Calculated properties

r2SCAN gives D019 Co3Pt (space group P63/mmc) a K_0 of 230 GPa.

r²SCAN+rVV10 predicts that MgSn4Sb (space group P6/mmm) has a K_0 of 55 GPa.

r2SCAN predicts that BaCaGa4 (space group P6/mmm) has a K_0 of 45 GPa.

r2SCAN predicts that LiGa3Sb2S2 (space group P-4m2) has a K_0 of 47 GPa.

r2SCAN gives BaMg2WN4 (space group I-42m) a K_0 of 107 GPa.

r²SCAN+U predicts that Ca3Al2Cr3O12 (space group Ia-3d) has a K_0 of 148 GPa.

r²SCAN+rVV10 predicts that Ba3BiN (space group R-3m) has a K_0 of 32 GPa.

r²SCAN+rVV10 gives YBi6Sb4As3 (space group R3) a K_0 of 44 GPa.

r²SCAN+U gives VF2 (space group Pnma) a K_0 of 50 GPa.

r2SCAN predicts that TaVSi4 (space group P6422) has a K_0 of 189 GPa.

r2SCAN gives IrPdIn2 (space group Fm-3m) a K_0 of 164 GPa.

r2SCAN gives LiLaPt2O4 (space group P42/mmc) a K_0 of 150 GPa.